Crystal & Symmetry & System & Method & Result \\
\hline
Au5SnAs2 & Immm & - & PBEsol & density of states within about 0.2 eV of the Fermi level 0.367 states/eV per atom; shear modulus (Hill average) 12.46 GPa; Young's modulus (Hill average) 36.06 GPa; Poisson's ratio (Hill average) 0.448; longitudinal speed of sound in a polycrystal 3.131 km/s; transverse speed of sound in a polycrystal 0.964 km/s \\
tetragonal Fe$_{6}$GaTl & P4/mmm & - & PBEsol & density of states within about 0.2 eV of the Fermi level 0.451 states/eV per atom; spin polarisation near the Fermi level -41.04 %; shear modulus (Hill average) 71.19 GPa; Young's modulus (Hill average) 188.7 GPa; elastic constant C11 233.0 GPa; elastic constant C12 152.1 GPa \\
PdCo3GeSi3 & R3 & at 20 GPa & HSE12 & density of states within about 0.2 eV of the Fermi level 0.251 states/eV per atom \\
tetragonal MgY$_{2}$Ni$_{4}$Si$_{3}$ & P-4m2 & - & PBEsol+SOC & density of states within about 0.2 eV of the Fermi level 0.661 states/eV per atom \\